How well do first-principles methods describe Fe4Nb4Si7 (I4/mmm)?

Lattice constant a. In the lab it is 12.652 Å (Zr4Co4Ge7 type). Calculations give 12.63 Å with GGA-PBE.

Lattice constant c. Experiment gives 4.981 Å (Zr4Co4Ge7 type). Calculations give 4.986 Å with GGA-PBE.